At the r2SCAN level, In2TeO6 (Pnnm) shows a phonon cut-off frequency ν_max of 755 cm⁻¹, a highest Γ-point LO phonon wavenumber of 755 cm⁻¹, a centroid of the phonon DOS of 375 cm⁻¹, a Debye temperature ΘD based on the mean phonon frequency ⟨ω⟩ of 720 K, a largest phonon band gap of 26 cm⁻¹ and a phonon zero-point energy EZP of 69.8 meV/atom.

According to r2SCAN, TiCoRuAl (F-43m, cubic) (remark: may be too low, without LO-TO splitting) has a phonon cut-off frequency ν_max of 428 cm⁻¹.

At the r²SCAN+U level, Ni5O8 (R-3m, rhombohedral) shows a phonon cut-off frequency ν_max of 678 cm⁻¹, a highest Γ-point LO phonon wavenumber of 671 cm⁻¹, a centroid of the phonon DOS of 435 cm⁻¹, a Debye temperature ΘD based on the mean phonon frequency ⟨ω⟩ of 834 K, a largest phonon band gap of 0 cm⁻¹ and a phonon zero-point energy EZP of 80.8 meV/atom.

At the r2SCAN level, HoBi2O4I (P4/mmm, tetragonal) shows a phonon cut-off frequency ν_max of 570 cm⁻¹, a centroid of the phonon DOS of 245 cm⁻¹, a Debye temperature ΘD based on the mean phonon frequency ⟨ω⟩ of 471 K, a largest phonon band gap of 0 cm⁻¹, a phonon zero-point energy EZP of 45.6 meV/atom and a constant-volume specific heat capacity at 298 K of 0.222 J/(g K).

According to r2SCAN, Ba4AgF10 (R-3m, rhombohedral) (remark: has imaginary modes; may be too low, without LO-TO splitting) has a phonon cut-off frequency ν_max of 458 cm⁻¹.

At the r²SCAN+rVV10 level, Sr2Ca2As2O (I4/mmm) shows a phonon cut-off frequency ν_max of 456 cm⁻¹, a highest Γ-point LO phonon wavenumber of 431 cm⁻¹, a centroid of the phonon DOS of 176 cm⁻¹, a Debye temperature ΘD based on the mean phonon frequency ⟨ω⟩ of 337 K, a largest phonon band gap of 25 cm⁻¹ and a phonon zero-point energy EZP of 32.6 meV/atom.

At the r²SCAN+rVV10 level, Ba2Mg2As2O (P6_3/mmc, hexagonal) shows a phonon cut-off frequency ν_max of 581 cm⁻¹, a centroid of the phonon DOS of 192 cm⁻¹, a Debye temperature ΘD based on the mean phonon frequency ⟨ω⟩ of 369 K, a largest phonon band gap of 140 cm⁻¹, a phonon zero-point energy EZP of 35.8 meV/atom and a constant-volume specific heat capacity at 298 K of 0.326 J/(g K).

At the r2SCAN level, Cs3P6N11 (P4132) shows a phonon cut-off frequency ν_max of 1240 cm⁻¹, a centroid of the phonon DOS of 544 cm⁻¹, a Debye temperature ΘD based on the mean phonon frequency ⟨ω⟩ of 1043 K, a largest phonon band gap of 55 cm⁻¹, a phonon zero-point energy EZP of 101.2 meV/atom and a constant-volume specific heat capacity at 298 K of 0.403 J/(g K).

At the r²SCAN+U level, Fe3B7O13Cl (R3c, rhombohedral) shows a phonon cut-off frequency ν_max of 1393 cm⁻¹, a highest Γ-point LO phonon wavenumber of 1393 cm⁻¹, a centroid of the phonon DOS of 612 cm⁻¹, a Debye temperature ΘD based on the mean phonon frequency ⟨ω⟩ of 1173 K, a largest phonon band gap of 137 cm⁻¹ and a phonon zero-point energy EZP of 113.7 meV/atom.

According to r²SCAN+rVV10, C6H6ClNO2 (P21/m) has a phonon cut-off frequency ν_max of 3320 cm⁻¹, a highest Γ-point LO phonon wavenumber of 3320 cm⁻¹, a centroid of the phonon DOS of 1077 cm⁻¹, a Debye temperature ΘD based on the mean phonon frequency ⟨ω⟩ of 2067 K, a largest phonon band gap of 885 cm⁻¹ and a phonon zero-point energy EZP of 200.3 meV/atom.

At the r2SCAN level, Cu3GeF8 (C222, orthorhombic) (remark: has imaginary modes; may be too low, without LO-TO splitting) shows a phonon cut-off frequency ν_max of 622 cm⁻¹.

At the r²SCAN+rVV10 level, AuInTe2 (I-42m, tetragonal) shows a phonon cut-off frequency ν_max of 199 cm⁻¹, a highest Γ-point LO phonon wavenumber of 195 cm⁻¹, a centroid of the phonon DOS of 100 cm⁻¹, a Debye temperature ΘD based on the mean phonon frequency ⟨ω⟩ of 192 K, a largest phonon band gap of 22 cm⁻¹ and a phonon zero-point energy EZP of 18.7 meV/atom.